Simulation summary

- wurtzite-structured Al0.86B0.14N(0001) thin film with ruthenium (0001) top and bottom electrodes shorted together, 8 cation planes thick, ordered alloy with zigzag chains of the rarer cation, hcp Ru strained to fit the film, single domain, planes counted from the interface that the polarization points away from: r2SCAN+rVV10 (remark: not checked against measurements; an interface reacted) Bader charge averaged over the cations in cation plane 7 2.36 e, Bader charge averaged over the cations in cation plane 8 2.24 e
- ferroelectric o-phase (Pca21) ZrO2 (001) layer between two grounded Ir (110) contacts, 8 cation planes thick, fcc Ir strained to fit the film, abrupt single-domain model, polarization counted from cubic fluorite, polarized from bottom to top, with one O moved from the film's outermost layer into the electrode at the bottom interface, one per 80 Å², neutral cell, planes counted from the interface that the polarization points away from: r2SCAN+rVV10 (remark: not checked against measurements) Bader charge averaged over the cations in cation plane 7 2.68 e, Bader charge averaged over the cations in cation plane 8 2.45 e